Computed values

| formula | space group | theory | result | lab value |
|---|---|---|---|---|
| cristobalite-type BO4P | - | r2SCAN+rVV10 | ρ 2.85 g/cm^3; signed distance to the hull of all other phases (positive above) -182 meV atom⁻¹; cohesive energy 6.06 eV per atom | density = 2.807 g/cm³ (tetragonal, X-ray density, hydrothermally grown) |
| Gd2Pd5Pt | P4/mmm, No. 123 | DFT-r2SCAN | net magnetization 0.0 μB per atom | - |
| Br3Cl3Zr2 | P-62m, No. 189 | r2SCAN+rVV10 | formation energy from the elements -1.8 eV per atom | - |
| F6PbPd | R-3, No. 148 | DFT-r2SCAN | V/N 13 A^3/atom | - |